First-principles data

| Formula | System | Functional | Remark | Result |
|---|---|---|---|---|
| an O vacancy with added S near the interface of amorphous Al2O3 on amorphous SiO2 | 0.6 Å into the amorphous Al2O3 from interface 1 | HSE06 | one site in one model; this method missed its lab check | isotropic hyperfine coupling constant A$_{iso}$ of the 33S nucleus with the most spin density, charge state +1 37.0 MHz |
| Ga DB (N_3 back-bonds) with added S, SiO$_{2}$ on polar GaN, near-interface | 0.7 Å into the GaN from interface 1, the Ga face, (0001), of GaN against SiO2 | HSE06 | one site in one model; the passivant also bonds to other atoms; this method missed its lab check | isotropic hyperfine coupling constant A$_{iso}$ of the 33S nucleus with the most spin density, charge state 0 26.9 MHz |